Calculated properties

PBEsol on r2SCAN+rVV10 geometries run on unsupported 5-cation-layer (111) slab cleaved from ferroelectric o-Hf₀.₅Zr₀.₅O₂ (Pca21), P ∥ c, alternating Hf/Zr planes, 4 O_ads (peroxo) per face per 45 Å² (remark: not checked against measurements) finished: parent-crystal ΔE vs. bulk monoclinic (P21/c) = 55.2 meV per cation, vacuum level of the positively polarized surface relative to the negatively polarized surface = -1.03 eV
r2SCAN+rVV10 run on unsupported 8-cation-layer (001) slab cleaved from ferroelectric o-ZrO₂ (Pca21), polar axis along c, 2 × (O → 2 F) per face per 27 Å² cell, face polarity as cut (remark: not checked against measurements) finished: parent-crystal ΔE vs. bulk monoclinic (P21/c) = 34.8 meV per cation
PBEsol on r2SCAN+rVV10 geometries run on t-HfO₂ (112) slab in vacuum (P42/nmc, 16 cation layers), indices in the a, b, c = 3.6, 3.6, 5.2 Å setting, adsorbate-free, no symmetry breaking allowed (remark: not checked against measurements) finished: parent-crystal ΔE vs. bulk monoclinic (P21/c) = 134.8 meV per cation